First-principles data

| formula | space group | case | functional | remark | result |
|---|---|---|---|---|---|
| SnGe | R-3m | Ta atom occupying a Sn lattice site (Ta_Sn), 1 in 14 | GGA-PBEsol | doubtful | density of electronic states g(E) within roughly 0.4 eV on either side of the Fermi level 0.237 states/eV per atom |
| WMoS2Te2 | Pm | Sb atom occupying a S lattice site (Sb_S) (site 4 of 4), 25% Sb | DFT-LDA | - | density of electronic states g(E) within roughly 0.4 eV on either side of the Fermi level 0.376 states/eV per atom |
| strontium disilicide | Fddd | - | SCAN | doubtful | density of electronic states g(E) within roughly 0.4 eV on either side of the Fermi level 0.273 states/eV per atom |
| InGa2PSb2 | P3m1 | - | WC | - | density of electronic states g(E) within roughly 0.4 eV on either side of the Fermi level 0.113 states/eV per atom |
| Co2NiSi6 | P-3m1 | As substituting for Si (next to 4 Co), 1 in 24 | GGA-PBE | - | density of electronic states g(E) within roughly 0.4 eV on either side of the Fermi level 0.239 states/eV per atom |
| RuCoIrNiSi8 | P2/m | - | r²SCAN | - | density of electronic states g(E) within roughly 0.4 eV on either side of the Fermi level 0.309 states/eV per atom |
| Hf4Zr4C3N5 | P1 | neutral Hf vacancy (V_Hf) (site 4 of 4), 32-atom cell | GGA-PBEsol | - | density of electronic states g(E) within roughly 0.4 eV on either side of the Fermi level 0.217 states/eV per atom |
| Ta2VB6 | R-3m | neutral Ta on the vanadium site (Ta_V), 36-atom cell | r2SCAN+SOC | - | density of electronic states g(E) within roughly 0.4 eV on either side of the Fermi level 0.356 states/eV per atom |
| HfZr3N4 | C2/m | neutral Hf vacancy (V_Hf), 32-atom cell | r²SCAN | - | density of electronic states g(E) within roughly 0.4 eV on either side of the Fermi level 0.260 states/eV per atom |
| GaAlNP | P222_1 | - | r²SCAN | doubtful | density of electronic states g(E) within roughly 0.4 eV on either side of the Fermi level 0.034 states/eV per atom |
| LuGa3 | Pm-3m | - | GGA-PBEsol | doubtful | density of electronic states g(E) within roughly 0.4 eV on either side of the Fermi level 0.320 states/eV per atom |
| RuPd | P4/mmm | - | LAK | - | density of electronic states g(E) within roughly 0.4 eV on either side of the Fermi level 1.460 states/eV per atom; unscreened plasma energy averaged over polarisation directions 7.423 eV; ħω_p,ab 7.423 eV; ħω_p,c 7.425 eV; ρ0λ averaged over transport directions 4.788 10⁻¹⁶ Ω m²; ρλ perpendicular to the c-axis 5.138 10⁻¹⁶ Ω m² |